Calculated properties

We ran r2SCAN+rVV10 on PdYTe2 (P-3m1, trigonal) and found that its mass density is 6.57 g/cc, its ΔE vs. competing phases is 143 meV/atom, its cohesive energy (E_coh) is 4.49 eV/atom and its electronic DOS g(E_F) is 0.49 per eV per atom.
When Ca3NaSiS3 (P-42m, tetragonal) is calculated with DFT (r2SCAN), the E_f is -1.80 eV/atom.